Calculations on La3RhIn in #12 with r²SCAN yield a formation enthalpy of -0.57 eV per atom.
Calculations on rhombohedral Sm2Fe17N3 with r²SCAN yield a formation enthalpy of -0.26 eV per atom.